| formula | symmetry | case | theory | result | expt. |
|---|---|---|---|---|---|
| wurtzite AlP | P63mc | (10-10) surface, 13.4 Å film | optB88-vdW | electron affinity (EA) 4.1 eV | - |
| Cd2SSe | P3m1 | (11-20) surface, 6.3 Å film | PET-MAD-S 1.6 (machine-learned potential) | surface formation energy 0.4 J/m² | - |
| β-HgS | F-43m | (110) face, 16.7 Å film | DFT-r2SCAN | surface formation energy 0.2 J/m² | - |
| orthorhombic ordered PdSi0.5Ge0.5 | Pmc21 | gallium substitutional on silicon, 1 in 8 | DFT-PBE | DOS within ~0.4 eV of EF 0.261 states/eV per atom | - |
| trigonal Al2GaB3N6 | P3m1 | silicon substitutional on boron (site 2 of 3), 1 in 12 | DFT-r2SCAN | cell parameter a 2.879 Å; lattice constant c 14.20 Å; average bond length at the dopant site (4 nearest neighbors) 1.827 Å; relative variation of the volume per atom 1.991 % | - |
| 4H-Ag | P63/mmc | neutral Ag vacancy (site 2 of 2), 36-atom cell, from the pure elements | MACE-MPA-0 (machine-learned potential) | defect formation enthalpy ΔHf 0.8 eV | - |
| hexagonal BiMn | P63/mmc | (10-10) face, 11.2 Å film | WC | DOS within ~0.2 eV of EF 0.483 states/eV per atom; spin polarization near EF -7.42 %; largest on-site spin moment 3.766 μ_B | - |
| corundum-type In2S3 | - | (0001) face, 5.9 Å film | HSE06@PBE | theoretical direct gap Eg,dir 2.294 eV | bulk In2S3 (β, tetragonal, spinel type, I41/amd): smallest direct gap 2.03 eV |